DFT results

Q: What does r²SCAN give for Ag5F12H2 (C2/m) (remark: the magnetic order is undecided)?
A: The largest atomic moment is 0.57 μB, the magnetisation is 0.05 T and the lead of parallel spins over the best other order is -20 meV per magnetic atom.

Task: estimate the r2SCAN+rVV10 result for Na2Sn2Te3 (I2_13).
Answer: volume 30.1 Å³/atom

Q: What does r2SCAN+U give for CsFeO4Ti (Cm)?
A: The volume is 20.8 Å³/atom.

Task: estimate the GGA-PBEsol result for CsAu3Se2 (P-3m1).
Answer: density 8.24 g/cm³

Q: What does r²SCAN give for BaGa2Te4 (Cccm)?
A: The density is 5.18 g/cm³, the energy above competing phases is -50 meV/atom and the cohesive energy is 3.35 eV/atom.

Q: What does rev-vdW-DF2 give for POI2Br (C2/m)?
A: The net moment is 0.00 μB/atom.

Task: estimate the r2SCAN+D4 result for lutetium oxyhydroxide (P6_3mc).
Answer: net moment 0.00 μB/atom

Task: estimate the GGA-PBE result for CaF6Ge2 (C2/c).
Answer: energy of formation -2.73 eV/atom